compound	system	method	remark	result
one Hf atom on a free-standing graphene membrane with a H-terminated nanopore made by removing one six-membered ring, with 6 rim atoms bearing one H each	-	RPBE on r²SCAN+rVV10 geometries	the same calculation in r2SCAN+rVV10 missed its lab check	saddle-point energy for passing through, measured from the free-atom limit -0.73 eV; relative energy of the pass-through transition state (zero: adatom on pristine sheet) 0.15 eV
Ru (0001), bare	trihydrido(trimethylamine)aluminium adsorbed, 1.01 nm² cell	rev-vdW-DF2//r²SCAN+rVV10	this method missed its lab check on desorption	non-dissociative adsorption energy (negative if bound) -4.09 eV